Computed values

1. cubic MoO2 (Pa-3): DFT (r2SCAN) compression modulus 279 GPa
2. rhombohedral Sr2AuO2I (R-3m): SevenNet-l3i5 (machine-learned potential) compression modulus 46 GPa
3. rhombohedral Hf2Zr2C3O (R-3m), P = 15 GPa: PET-OMAD-S (machine-learned potential) compression modulus 268 GPa
4. Mg2HgBN3 (I4/mmm): DFT (PBEsol) compression modulus 116 GPa
5. tetragonal Ca2Ir4ZnSn3 (P-4m2): DFT (r2SCAN) compression modulus 122 GPa
6. KScSSe (R3m): SevenNet-l3i5 (machine-learned potential) compression modulus 46 GPa
7. VMoNi8 (P4/m): DFT (PBEsol) compression modulus 246 GPa
8. rhombohedral Mg5PbSSe5 (R3): DFT (PBEsol) compression modulus 42 GPa